1. ScIn₃Se₆ in No. 146: GGA-PBEsol formation energy -0.8 eV/atom